When the reaction Ru(Me-amd)2(CO)2* → Ru(Me-amd)(CO)2* + Me-amd* on Ru(10-15) precovered with 5.9 NH per nm² (1.69 nm² cell, Me-amd: N,N'-dimethylacetamidinate) is calculated with harmonic transition-state theory on optB88-vdW//rev-vdW-DF2 (remark: the same calculation in rev-vdW-DF2 missed its lab check on clean surfaces' barriers; the layer rearranges into a higher form than its reference, and a lower one may exist; the search may have missed a lower arrangement of the layer; may be too fast, as any rise to the separated fragments isn't counted), the log10 kf(200 °C) in s⁻¹ is 10.5, the log10 kf(300 °C) in s⁻¹ is 10.9, the log10 kf(400 °C) in s⁻¹ is 11.2 and the log10 of the reactive sticking coefficient at 300 °C, neglecting site blocking by the layer is 0.0.
We ran harmonic transition-state theory on RPBE//rev-vdW-DF2 on the reaction HCOOH* → HCOO* + H* on Rh(111) precovered with 3.0 PF3 per nm² (1.01 nm² cell) and found that its log10 kf(200 °C) in s⁻¹ is 8.9, its log10 kf(300 °C) in s⁻¹ is 9.7, its log10 kf(400 °C) in s⁻¹ is 10.2 and its log10 of the reverse rate constant in s⁻¹ at 300 °C, per site at unit coverages is 6.2.
We ran harmonic transition-state theory on rev-vdW-DF2 on the reaction CH2CH(O)CCH* + O* → CHCCH(CH)O* + OH* on the Ir(100) surface (remark: this method missed its lab check on barriers) and found that its log₁₀(k1/s⁻¹), forward step, per site with θ = 1 for each adsorbed reactant, T = 200 °C is 4.1, its log₁₀(k1/s⁻¹), forward step, per site with θ = 1 for each adsorbed reactant, T = 300 °C is 5.7, its log₁₀(k1/s⁻¹), forward step, per site with θ = 1 for each adsorbed reactant, T = 400 °C is 6.8 and its log10 of the reverse rate constant in s⁻¹ at 300 °C, per site at unit coverages is 3.3.
We ran harmonic transition-state theory on RPBE//rev-vdW-DF2 on the reaction Al(N(CH3)2)Cl* → Al(N(CH3)2)* + Cl* on Al/Ru-terminated RuAl(110) and found that its log10 kf(200 °C) in s⁻¹ is 6.4, its log10 kf(300 °C) in s⁻¹ is 7.4, its log10 kf(400 °C) in s⁻¹ is 8.1 and its log10 of the reverse rate constant in s⁻¹ at 300 °C, per site at unit coverages is 7.2.
We ran harmonic transition-state theory on r²SCAN+rVV10//rev-vdW-DF2 on the reaction MoO2(acac)2* → MoO2(acac)* + acac* on Mo(321) precovered with 5.4 Al per nm² (1.67 nm² cell, acac: acetylacetonate) (remark: the same calculation in rev-vdW-DF2 missed its lab check on clean surfaces' barriers; the barrier may be too high, as the path starts above the reactants' lowest state; may be too fast, as any rise to the separated fragments isn't counted) and found that its log10 kf(200 °C) in s⁻¹ is 0.2, its log10 kf(300 °C) in s⁻¹ is 2.8, its log10 kf(400 °C) in s⁻¹ is 4.5 and its log10 of the reactive uptake coefficient per gas-surface collision at T = 300 °C is 0.0.